crystal	case	theory	remark	energy difference between polarization states (up minus down) [J/m^2]
a shorted capacitor of tetragonal (P4mm) BaTiO3 (001) between RuO2-ended SrRuO3(001) electrodes	17 cation planes thick, ending in BaO, cubic perovskite SrRuO3 strained to fit the film, abrupt single-domain model, with Sr in place of all the outermost cations at its top interface	LDA on r2SCAN+rVV10 geometries	not checked against measurements	0.01
wurtzite Al₀.₆₇Sc₀.₃₃N(0001) thin-film capacitor with its top and bottom Pt(111) electrodes shorted together	8 cation planes thick, ordered alloy with zigzag chains of the rarer cation, fcc Pt strained to fit the film, abrupt single-domain model, with 1/3 N removed and 1/3 O added for each outermost cation at its top interface	spin-polarized r2SCAN+rVV10 on geometries relaxed without spin	not checked against measurements	0.02
tetragonal PbTiO₃(001) film (space group P4mm) between two short-circuited RuO₂-terminated SrRuO₃(001) electrodes	17 cation planes thick, ending in PbO, cubic perovskite SrRuO3 strained to fit the film, abrupt single-domain model, with Sr in place of all the outermost cations at its top interface	r2SCAN+rVV10	not checked against measurements	-0.10
shorted ferroelectric capacitor with P4mm BaTiO₃(001) meeting the terminal Ru plane of RuAl(001) at both interfaces	16 cation planes thick, ending in TiO2 below and BaO above, CsCl-type RuAl strained to fit the film, abrupt single-domain model	RPBE on r2SCAN+rVV10 geometries	not checked against measurements; the electrode is strained by up to 5.9%	0.35
shorted FeCAP made of (001)-oriented Pca21 Hf₀.₅Zr₀.₅O₂ and (111)-oriented, titanium-terminated TiN electrodes	8 cation planes thick, ordered alloy, rock-salt TiN strained to fit the film, abrupt single-domain model, polarization counted from cubic fluorite, with 1/2 F added for each outermost cation at its top interface	RPBE on r2SCAN+rVV10 geometries	not checked against measurements	-0.16
ferroelectric t-PbTiO₃(001) (P4mm) between (001)-oriented platinum plates with no voltage across them	17 cation planes thick, ending in TiO2, fcc Pt strained to fit the film, abrupt single-domain model, with Zr in place of all the outermost cations at its top interface	PBEsol on r2SCAN+rVV10 geometries	not checked against measurements	-1.01
a shorted capacitor of wurtzite Al0.67Sc0.33N (0001) between Al(111) electrodes	8 cation planes thick, ordered alloy with zigzag chains of the rarer cation, fcc Al strained to fit the film, abrupt single-domain model, with 1 N added for each outermost cation at its top interface	RPBE on r2SCAN+rVV10 geometries	not checked against measurements; an electrode reconstructed	0.78
short-circuited capacitor of tetragonal P4mm PbTiO₃(001) with TiN(001) electrodes	16 cation planes thick, ending in TiO2 below and PbO above, rock-salt TiN strained to fit the film, abrupt single-domain model	spin-polarized r2SCAN+rVV10 on geometries relaxed without spin	not checked against measurements; the electrode is strained by up to 8.1%	1.89